DFT results

SG4 predicts that LaCd (space group Cmcm, No. 63) has a softest optical mode frequency at q = 0 (negative if unstable) of 63.75 cm^-1.

SOGGA predicts that LaIrGa3 (space group I4mm) has a softest optical mode frequency at q = 0 (negative if unstable) of 63.18 cm^-1.

MACE-MPA-0 (machine-learned potential) predicts that SrLaSi₂ (space group Pmc2₁, No. 26) has a softest optical mode frequency at q = 0 (negative if unstable) of 82.63 cm^-1.

DFT (r2SCAN) predicts that ordered TiPtGe₀.₂₅Si₀.₇₅ (space group I4̄2m, No. 121) has a softest optical mode frequency at q = 0 (negative if unstable) of 111.6 cm^-1, a Tr(κL)/3 at 300 K of 23.30 W/(m·K), a lattice contribution to the thermal conductivity normal to the c axis at 300 K of 23.98 W/(m·K), a lattice thermal conductivity κL along c at 300 K of 21.94 W/(m·K) and a κl,avg (300 K, no isotope scattering) of 23.92 W/(m·K).

GFN1-xTB (tight binding) predicts that rutile titanium dioxide has a softest optical mode frequency at q = 0 (negative if unstable) of -174.7 cm^-1.

DFT-PBEsol predicts that TaNbCuAl₃ (space group R3m, No. 160) (ε_[11̄00] = -2%, uniaxial) has a softest optical mode frequency at q = 0 (negative if unstable) of 123.1 cm^-1.

hybrid DFT (HSE06) gives Fe₂NiPd (space group Cmmm, No. 65) (lattice fixed to that of Fe₂PtPd) a softest optical mode frequency at q = 0 (negative if unstable) of 84.36 cm^-1.

DFT-PBEsol predicts that ordered YIn₀.₅Al₀.₅ (space group Amm2, No. 38) has a softest optical mode frequency at q = 0 (negative if unstable) of 92.23 cm^-1, an electron-phonon mass enhancement parameter λ of 0.388 and an electronic mean free path at T = 300 K of 3.648 nm.

HSEsol gives SrCa₂Ga₄ (space group Immm, No. 71) ((001) in-plane biaxial strain of +3.6%) a softest optical mode frequency at q = 0 (negative if unstable) of 61.58 cm^-1.

DFT-PBEsol gives Tl₄As₃Bi (space group P4̄3m, No. 215) a softest optical mode frequency at q = 0 (negative if unstable) of 16.64 cm^-1.

PET-OMat-S (machine-learned potential) predicts that CaInVF₆ (space group P312, No. 149) (ε_[0001] = -0.75%, uniaxial) has a softest optical mode frequency at q = 0 (negative if unstable) of 59.17 cm^-1.

DFT (r2SCAN) predicts that titanite-type CaSi₂O₅ has a softest optical mode frequency at q = 0 (negative if unstable) of 115.4 cm^-1, an ε∞ (isotropic average) of 3.095 and a zero-frequency electronic refractive index (directional average) of 1.759.

DFT-PBEsol gives Ir₃Pb₂Al (space group P4/mmm, No. 123) a softest optical mode frequency at q = 0 (negative if unstable) of 15.95 cm^-1.

DFT-PBEsol predicts that Pt₂Zn₄AlSi (space group P6̄m2, No. 187) has a softest optical mode frequency at q = 0 (negative if unstable) of 46.94 cm^-1, a phonon-limited in-plane resistivity ρab at 300 K of 7.865 uOhm cm, a ρc (phonon-limited, 300 K) of 53.48 uOhm cm, an electron-phonon mass enhancement parameter λ of 0.259 and an electronic mean free path at T = 300 K of 17.83 nm.

DFT (r2SCAN) predicts that FeO (iron(II) oxide) (space group P4₂/mmc, No. 131) (lattice fixed to that of CuO) (remark: doubtful) has a softest optical mode frequency at q = 0 (negative if unstable) of 131.9 cm^-1.

HSE12s gives La5Ag (space group P4/mmm) a softest optical mode frequency at q = 0 (negative if unstable) of 41.46 cm^-1.

DFT (r2SCAN) gives Co₂P₂O₇ (cobalt pyrophosphate) (space group C2/m, No. 12) a softest optical mode frequency at q = 0 (negative if unstable) of 86.04 cm^-1.

hybrid DFT (HSE06) gives MgRuIrAl (space group F4̄3m, No. 216) a softest optical mode frequency at q = 0 (negative if unstable) of 138.6 cm^-1.

DFT (r2SCAN) predicts that Ag₂CdGeS₄ (space group I4̄2m, No. 121) (ε_[100] = -1%, uniaxial) has a softest optical mode frequency at q = 0 (negative if unstable) of 34.30 cm^-1.

DFT-PBEsol gives CsLiMnTe₂ (space group I4̄m2, No. 119) ((001) in-plane biaxial strain of -0.8%) (remark: not the ground state) a softest optical mode frequency at q = 0 (negative if unstable) of 53.82 cm^-1.

EAM (force field) predicts that Ta₂AuAl (space group I4/mmm, No. 139) (remark: doubtful: it relaxed to a cell whose proportions differ from the given one's by over 8%) has a softest optical mode frequency at q = 0 (negative if unstable) of 58.92 cm^-1.

hybrid DFT (HSE06) predicts that Y₂ZrP₃ (space group I4/mmm, No. 139) ((001) in-plane biaxial strain of +1%) has a softest optical mode frequency at q = 0 (negative if unstable) of 106.2 cm^-1.

DFT-PBEsol gives Na₃Sr₃AsSb₂ (space group P6̄2m, No. 189) (3 GPa) a softest optical mode frequency at q = 0 (negative if unstable) of 92.56 cm^-1.

PET-OMat-S (machine-learned potential) gives Ti3AuN (space group Pm-3m) (+3% biaxial strain in the (001) plane, other dimensions held) a softest optical mode frequency at q = 0 (negative if unstable) of 105.0 cm^-1.